1. amorphous In-Ga oxide (In:Ga = 2:1), In atom (bonded to 5 O; 2.32 Å from the defect) at an O vacancy (charge +2; the missing O was bonded to 4 In; nearest metals In at 2.3 Å, In at 2.3 Å, In at 2.5 Å, In at 2.7 Å and Ga at 3.8 Å): r2SCAN meta-GGA (remark: not checked against measurements; a learned potential made the glass; without the cell's charged background, about 0.2 eV higher per unit of positive charge; with the core hole its sign may differ) initial-state ΔBE(In 1s) vs. the In mean in the defect-free film 0.69 eV, initial-state contribution to the In 1s binding energy shift, referenced to the same atom with no defect present 0.67 eV
2. amorphous indium zinc oxide with an atomic In:Zn ratio of 2:1, In atom (bonded to 4 O and 1 H; to 5 O without the defect; 2.15 Å from the defect) at an O vacancy holding one H (charge +1; as H on metal; the missing O was bonded to 4 In and 1 Zn; nearest metals Zn at 2.1 Å, In at 2.3 Å, In at 2.3 Å, In at 2.5 Å and In at 2.7 Å): r2SCAN meta-GGA (remark: not checked against measurements; a learned potential made the glass; without the cell's charged background, about 0.2 eV higher per unit of positive charge; with the core hole its sign may differ) initial-state ΔBE(In 1s) vs. the In mean in the defect-free film 0.45 eV, initial-state contribution to the In 1s binding energy shift, referenced to the same atom with no defect present 0.03 eV
3. amorphous multicomponent oxide with In, Ga and Zn cations in a mole ratio of 10:1:1, In atom (bonded to 6 O; 3.12 Å from the defect) at interstitial H (charge +1; as a hydroxyl; nearest metals In at 2.5 Å, In at 2.6 Å, In at 2.6 Å, In at 2.8 Å and In at 3.1 Å): r2SCAN meta-GGA (remark: not checked against measurements; a learned potential made the glass; includes a lasting rearrangement of the glass; without the cell's charged background, about 0.2 eV higher per unit of positive charge; with the core hole its sign may differ) initial-state ΔBE(In 1s) vs. the In mean in the defect-free film 0.71 eV, initial-state contribution to the In 1s binding energy shift, referenced to the same atom with no defect present -0.05 eV
4. amorphous multicomponent oxide with In, Ga and Zn cations in a mole ratio of 2:1:3, In atom (with a share of the trapped electrons; neighbours O at 2.10, 2.16, 2.18 and 2.20 Å; nearest metal Zn at 3.10 Å; 1.94 Å from the defect) at an O vacancy (charge 0; the missing O was bonded to 3 In and 1 Zn; nearest metals Zn at 1.9 Å, In at 1.9 Å, In at 2.1 Å, In at 2.3 Å and Ga at 3.3 Å): r2SCAN meta-GGA (remark: not checked against measurements; a learned potential made the glass; with the core hole its sign may differ) initial-state ΔBE(In 1s) vs. the In mean in the defect-free film 0.24 eV, initial-state contribution to the In 1s binding energy shift, referenced to the same atom with no defect present 0.35 eV
5. amorphous In-Ga oxide (In:Ga = 1:1), In atom (neighbours O at 2.07, 2.13, 2.14, 2.18, 2.22 and 2.45 Å; nearest metal Ga at 2.99 Å), defect-free, quenched sample 7: r2SCAN meta-GGA (remark: not checked against measurements; a learned potential made the glass) initial-state ΔBE(In 1s) vs. the In mean in the defect-free film -0.18 eV
6. amorphous indium zinc oxide with an atomic In:Zn ratio of 1:1, In atom (bonded to 5 O; 3.62 Å from the defect) at interstitial H (charge -1; as a hydroxyl; nearest metals Zn at 2.3 Å, Zn at 2.5 Å, In at 2.8 Å, Zn at 3.3 Å and In at 3.3 Å): r2SCAN meta-GGA (remark: not checked against measurements; a learned potential made the glass; it may ionize in a larger cell; metals trap two of the electrons, and in HSE06 such forms are almost never as stable as charge +1; without the cell's charged background, about 0.2 eV higher per unit of positive charge; with the core hole its sign may differ) initial-state ΔBE(In 1s) vs. the In mean in the defect-free film 0.18 eV, initial-state contribution to the In 1s binding energy shift, referenced to the same atom with no defect present -0.13 eV
7. amorphous InGaZnO4 (cooled at 270 K/ps), In atom (bonded to 5 O; 2.72 Å from the defect) at interstitial H (charge +1; as a hydroxyl; nearest metals Zn at 2.6 Å, In at 2.6 Å, In at 2.7 Å, Zn at 2.9 Å and Ga at 3.2 Å): r2SCAN meta-GGA (remark: not checked against measurements; a learned potential made the glass; includes a lasting rearrangement of the glass; without the cell's charged background, about 0.2 eV higher per unit of positive charge; with the core hole its sign may differ) initial-state ΔBE(In 1s) vs. the In mean in the defect-free film 0.09 eV, initial-state contribution to the In 1s binding energy shift, referenced to the same atom with no defect present -0.18 eV
8. amorphous multicomponent oxide with In, Ga and Zn cations in a mole ratio of 2:3:1, In atom (bonded to 6 O; 3.29 Å from the defect) at interstitial H (charge -1; as H on metal; nearest metals Zn at 1.7 Å, Ga at 2.0 Å, In at 2.2 Å, In at 2.3 Å and Zn at 2.9 Å): r2SCAN meta-GGA (remark: not checked against measurements; a learned potential made the glass; usually not the lowest form at this charge; without the cell's charged background, about 0.2 eV higher per unit of positive charge; with the core hole its sign may differ) initial-state ΔBE(In 1s) vs. the In mean in the defect-free film -0.37 eV, initial-state contribution to the In 1s binding energy shift, referenced to the same atom with no defect present -0.13 eV
9. amorphous multicomponent oxide with In, Ga and Zn cations in a mole ratio of 4:1:1, In atom (bonded to 4 O; to 6 O without the defect; 2.56 Å from the defect) at an O vacancy (charge +2; the missing O was bonded to 3 In and 1 Ga; nearest metals Ga at 2.3 Å, In at 2.6 Å, In at 2.6 Å, In at 2.6 Å and Zn at 2.7 Å): r2SCAN meta-GGA (remark: not checked against measurements; a learned potential made the glass; without the cell's charged background, about 0.2 eV higher per unit of positive charge; with the core hole its sign may differ) initial-state ΔBE(In 1s) vs. the In mean in the defect-free film 0.02 eV, initial-state contribution to the In 1s binding energy shift, referenced to the same atom with no defect present 0.35 eV
10. amorphous-phase In$_2$O$_3$, In atom (neighbours O at 2.07, 2.10, 2.11, 2.22, 2.25 and 2.57 Å; nearest metal In at 3.05 Å), quenched structure 6, no defects: r2SCAN meta-GGA (remark: not checked against measurements; a learned potential made the glass) initial-state ΔBE(In 1s) vs. the In mean in the defect-free film -0.05 eV
11. amorphous multicomponent oxide with In, Ga and Zn cations in a mole ratio of 2:1:1, In atom (bonded to 6 O; 3.99 Å from the defect) at an O vacancy holding one H (charge -1; as H on metal; the missing O was bonded to 2 In and 1 Ga; nearest metals In at 2.0 Å, In at 2.1 Å, Ga at 2.1 Å, Zn at 2.7 Å and Zn at 3.2 Å): r2SCAN meta-GGA (remark: not checked against measurements; a learned potential made the glass; it may ionize in a larger cell; metals trap two of the electrons, and in HSE06 such forms are almost never as stable as charge +1; without the cell's charged background, about 0.2 eV higher per unit of positive charge; with the core hole its sign may differ) initial-state ΔBE(In 1s) vs. the In mean in the defect-free film -0.93 eV, initial-state contribution to the In 1s binding energy shift, referenced to the same atom with no defect present -0.06 eV
12. amorphous indium gallium oxide with an atomic In:Ga ratio of 3:1, In atom (neighbours O at 2.09, 2.18, 2.21, 2.34 and 2.43 Å; H at 1.74 Å; nearest metal Ga at 3.11 Å; 1.74 Å from the defect) at interstitial H (charge -1; as H on metal; nearest metals In at 1.7 Å, In at 2.1 Å, In at 2.9 Å, Ga at 3.0 Å and In at 3.6 Å): r2SCAN meta-GGA (remark: not checked against measurements; a learned potential made the glass; usually not the lowest form at this charge; includes a lasting rearrangement of the glass; without the cell's charged background, about 0.2 eV higher per unit of positive charge; with the core hole its sign may differ) initial-state ΔBE(In 1s) vs. the In mean in the defect-free film 0.01 eV, initial-state contribution to the In 1s binding energy shift, referenced to the same atom with no defect present 0.08 eV
13. amorphous In-Zn oxide (In:Zn = 1:2), In atom (bonded to 5 O; to 6 O without the defect; 2.27 Å from the defect) at an O vacancy (charge 0; the missing O was bonded to 2 In and 2 Zn; nearest metals Zn at 1.5 Å, Zn at 1.6 Å, In at 2.3 Å, In at 2.6 Å and Zn at 2.9 Å): r2SCAN meta-GGA (remark: not checked against measurements; a learned potential made the glass; with the core hole its sign may differ) initial-state ΔBE(In 1s) vs. the In mean in the defect-free film 0.17 eV, initial-state contribution to the In 1s binding energy shift, referenced to the same atom with no defect present 0.42 eV
14. amorphous multicomponent oxide with In, Ga and Zn cations in a mole ratio of 5:1:3, In atom (bonded to 5 O; to 6 O without the defect; 2.36 Å from the defect) at an O vacancy holding one H (charge +1; as H on metal; the missing O was bonded to 2 In and 2 Zn; nearest metals Zn at 1.9 Å, Zn at 2.0 Å, In at 2.2 Å, In at 2.4 Å and Ga at 3.3 Å): r2SCAN meta-GGA (remark: not checked against measurements; a learned potential made the glass; without the cell's charged background, about 0.2 eV higher per unit of positive charge; with the core hole its sign may differ) initial-state ΔBE(In 1s) vs. the In mean in the defect-free film 0.27 eV, initial-state contribution to the In 1s binding energy shift, referenced to the same atom with no defect present 0.14 eV
15. amorphous indium zinc oxide with an atomic In:Zn ratio of 1:5, In atom (with a share of the trapped electrons; neighbours O at 2.03, 2.26, 2.27 and 2.37 Å; nearest metal Zn at 2.72 Å; 5.41 Å from the defect) at interstitial H (charge -1; as a hydroxyl; nearest metals Zn at 2.4 Å, Zn at 2.4 Å, Zn at 2.6 Å, Zn at 2.8 Å and In at 2.9 Å): r2SCAN meta-GGA (remark: not checked against measurements; a learned potential made the glass; it may ionize in a larger cell; metals trap two of the electrons, and in HSE06 such forms are almost never as stable as charge +1; without the cell's charged background, about 0.2 eV higher per unit of positive charge; with the core hole its sign may differ) initial-state ΔBE(In 1s) vs. the In mean in the defect-free film 0.00 eV, initial-state contribution to the In 1s binding energy shift, referenced to the same atom with no defect present -0.24 eV
16. amorphous In-Ga-Zn oxide (In:Ga:Zn = 3:2:1), In atom (bonded to 5 O; 4.00 Å from the defect) at interstitial H (charge -1; as H on metal; nearest metals Zn at 1.6 Å, In at 1.9 Å, In at 2.8 Å, Ga at 3.1 Å and In at 3.4 Å): r2SCAN meta-GGA (remark: not checked against measurements; a learned potential made the glass; usually not the lowest form at this charge; includes a lasting rearrangement of the glass; without the cell's charged background, about 0.2 eV higher per unit of positive charge; with the core hole its sign may differ) initial-state ΔBE(In 1s) vs. the In mean in the defect-free film -0.34 eV, initial-state contribution to the In 1s binding energy shift, referenced to the same atom with no defect present -0.04 eV
17. amorphous multicomponent oxide with In, Ga and Zn cations in a mole ratio of 3:1:1, In atom (bonded to 4 O; to 5 O without the defect; 2.50 Å from the defect) at an O vacancy (charge +2; the missing O was bonded to 4 In; nearest metals In at 2.2 Å, In at 2.5 Å, In at 2.6 Å, In at 2.7 Å and In at 3.1 Å): r2SCAN meta-GGA (remark: not checked against measurements; a learned potential made the glass; without the cell's charged background, about 0.2 eV higher per unit of positive charge; with the core hole its sign may differ) initial-state ΔBE(In 1s) vs. the In mean in the defect-free film 0.91 eV, initial-state contribution to the In 1s binding energy shift, referenced to the same atom with no defect present 0.41 eV
18. amorphous multicomponent oxide with In, Ga and Zn cations in a mole ratio of 2:1:2, In atom (bonded to 6 O; to 5 O without the defect; 2.63 Å from the defect) at interstitial H (charge +1; as a hydroxyl; nearest metals In at 2.6 Å, Zn at 2.7 Å, In at 2.7 Å, Ga at 2.7 Å and In at 3.0 Å): r2SCAN meta-GGA (remark: not checked against measurements; a learned potential made the glass; without the cell's charged background, about 0.2 eV higher per unit of positive charge; with the core hole its sign may differ) initial-state ΔBE(In 1s) vs. the In mean in the defect-free film -0.07 eV, initial-state contribution to the In 1s binding energy shift, referenced to the same atom with no defect present 0.34 eV
19. amorphous indium zinc oxide with an atomic In:Zn ratio of 5:1, In atom (bonded to 6 O; 3.77 Å from the defect) at an O vacancy holding one H (charge +1; as H on metal; the missing O was bonded to 4 In; nearest metals In at 2.1 Å, In at 2.2 Å, In at 2.2 Å, In at 2.4 Å and In at 3.8 Å): r2SCAN meta-GGA (remark: not checked against measurements; a learned potential made the glass; includes a lasting rearrangement of the glass; without the cell's charged background, about 0.2 eV higher per unit of positive charge; with the core hole its sign may differ) initial-state ΔBE(In 1s) vs. the In mean in the defect-free film -0.47 eV, initial-state contribution to the In 1s binding energy shift, referenced to the same atom with no defect present 0.03 eV